cobalt arsenic sulfide (#198) by r²SCAN → frequency of the highest polar LO mode 400 cm^-1